{"formula": "Sn3SbTe2", "sg": "I4mm", "xc": "r2SCAN+rVV10", "Sb-site Vzz [×10²¹ V/m²]": -10.8, "ηQ(Sb)": 0.00, "Sb quadrupolar coupling constant CQ (absolute value) [MHz]": 142, "Sb NQR frequency ν_NQR (highest line) [MHz]": 42.5}